* BaAl2S4, (100) slab, film thickness ~8 Å, plane indexed on the ordered lattice, O replacing the outermost S atoms: HSE computed smallest direct gap 4.243 eV